## Ti3GeC [Cmcm], (110) surface, 6.0 Å film
DFT-HSE06 results
remark: doubtful: it includes the strain energy of another functional's geometry
surface energy: 2.60 J/m2

## tetragonal NbW₇ [P4/mmm], Hf_Nb defect, 1-in-4 replacement
optB88-vdW results
density of states within about 0.4 eV of the Fermi level: 0.421 states/eV per atom